{"formula": "silver aluminum telluride", "sg": "R3m", "xc": "DFT-PBE", "lattice constant a [Å]": 4.513, "lattice constant c [Å]": 21.83}
{"formula": "TiWSi4", "sg": "Amm2", "xc": "DFT-PBEsol", "lattice constant a [Å]": 3.874, "lattice constant b [Å]": 3.346, "lattice constant c [Å]": 12.76, "density [g/cm³]": 6.908, "mean distance to the nearest neighbour [Å]": 2.554, "shortest distance between two atoms [Å]": 2.502}
{"formula": "ordered GaSe0.5S0.5", "sg": "R3m", "case": "Cd-for-Ga substitution (Cd_{Ga}) (next to 1 Ga and 3 S), 12.5% Cd", "xc": "PBE+D3(BJ)", "lattice constant a [Å]": 3.749, "lattice constant c [Å]": 22.86, "mean distance from the doped site to its 4 nearest neighbours [Å]": 2.536, "change in volume per atom [%]": 1.122}
{"formula": "2H-tin disulfide", "case": "P-for-S substitution (P_{S}), under -1.6% of biaxial strain in the (0001) plane, 5.56% P", "xc": "PBE+D3(BJ)", "lattice constant a [Å]": 3.609, "lattice constant c [Å]": 5.746, "mean distance from the doped site to its 3 nearest neighbours [Å]": 2.573, "change in volume per atom [%]": -2.433}
{"formula": "CaLiAs", "sg": "P-62m", "xc": "DFT-PBE", "lattice constant a [Å]": 7.167, "lattice constant c [Å]": 4.264, "density [g/cm³]": 3.203, "mean distance to the nearest neighbour [Å]": 2.839, "shortest distance between two atoms [Å]": 2.722}
{"formula": "rhenium", "sg": "P6_3/mmc", "xc": "DFT-PBE", "lattice constant a [Å]": 2.775, "lattice constant c [Å]": 8.952}
{"formula": "Zr3CN", "sg": "R3c", "xc": "DFT-r2SCAN", "lattice constant a [Å]": 5.700, "lattice constant c [Å]": 15.97}
{"formula": "Ga2AlAs3", "sg": "P3m1", "case": "Bi-for-As substitution (Bi_{As}) (site 5 of 6), 16.7% Bi", "xc": "DFT-PBEsol", "lattice constant a [Å]": 4.098, "lattice constant c [Å]": 20.13, "mean distance from the doped site to its 4 nearest neighbours [Å]": 2.662, "change in volume per atom [%]": 6.015}
{"formula": "Ta3CN2", "sg": "Amm2", "xc": "DFT-PBEsol", "lattice constant a [Å]": 2.908, "lattice constant b [Å]": 9.140, "lattice constant c [Å]": 5.164, "density [g/cm³]": 14.10, "mean distance to the nearest neighbour [Å]": 2.084, "shortest distance between two atoms [Å]": 2.033}
{"formula": "chalcopyrite silver gallium sulfide", "sg": "I-42d", "experiment": "a = 5.755, c = 10.28 Å (chalcopyrite, 298 K), density 4.72 g/cm³ (chalcopyrite, X-ray)", "xc": "DFT-PBE", "lattice constant a [Å]": 5.772, "lattice constant c [Å]": 10.62, "density [g/cm³]": 4.540, "mean distance to the nearest neighbour [Å]": 2.378, "shortest distance between two atoms [Å]": 2.317}
{"formula": "GaAlB2N4", "sg": "P3m1", "xc": "DFT-PBE", "lattice constant a [Å]": 2.886, "lattice constant c [Å]": 9.505}
{"formula": "NbMoN2", "sg": "P-6m2", "case": "C substituting for N (next to 3 Mo and 3 Nb), 25% C", "xc": "DFT-PBEsol", "lattice constant a [Å]": 2.912, "lattice constant c [Å]": 11.31, "mean distance from the doped site to its 6 nearest neighbours [Å]": 2.202, "change in volume per atom [%]": 0.933}
{"formula": "FeB-type titanium monosilicide", "case": "Sb-for-Si substitution (Sb_{Si}), 1 in 16", "xc": "DFT-PBE", "lattice constant a [Å]": 6.572, "lattice constant b [Å]": 3.686, "lattice constant c [Å]": 5.040, "mean distance from the doped site to its 9 nearest neighbours [Å]": 2.711, "change in volume per atom [%]": 2.254}
{"formula": "CuPt-ordered GaAs0.5Sb0.5", "sg": "R3m", "xc": "DFT-PBE", "lattice constant a [Å]": 4.240, "lattice constant c [Å]": 20.78}
{"formula": "MgSnAs2", "sg": "R3m", "xc": "DFT-PBE", "lattice constant a [Å]": 4.341, "lattice constant c [Å]": 21.07}
{"formula": "Ba2NbTiO6", "sg": "P4/mmm", "case": "Cs-for-Ba substitution (Cs_{Ba}), 1 in 6", "xc": "DFT-PBE", "lattice constant a [Å]": 4.114, "lattice constant c [Å]": 8.160, "mean distance from the doped site to its 12 nearest neighbours [Å]": 2.959, "change in volume per atom [%]": 1.296}